Simulation summary

compound	symmetry	case	theory	remark	result
VRh2	-	(100)-oriented slab, ca. 10 Å thick, outermost rhodium exchanged for platinum	AM05	-	work function 4.5 eV
CdHg3Te4	Amm2	Au substituting for Hg (site 1 of 2), 1 in 12	HSE06	doubtful: it includes the strain energy of another functional's geometry	substitution energy 1.0 eV
Ba2SrIn2As4	P-1, #2	-	r2SCAN	-	cell parameter a 4.365 Å; unit-cell parameter b 7.925 Å; unit-cell edge length c 8.654 Å
AuPd2InSn2	P-3m1	(11-20) surface, 9.1 Å film	r2SCAN	-	surface energy per unit area 0.7 J/m²
V2CdBr6	-	Hf substituting for V in a sheet, 1 in 10	r2SCAN	doubtful	E_vac − E_CBM 3.4 eV
Al2B2P3Sb	R3m, #160	(11-20) slab, 7.3 Å thick	PBEsol	-	E_vac − E_VBM 5.1 eV
MoCo2Al	Fm-3m, #225	(110) slab, 8.2 Å thick	PET-OMat-S (machine-learned potential)	-	surface energy per unit area 1.9 J/m²
lanthanum lutetium oxide	Pnma, #62	Ba atom occupying a La lattice site, sublattice concentration 1/8	WC	doubtful: it includes the strain energy of another functional's geometry	substitution energy 3.3 eV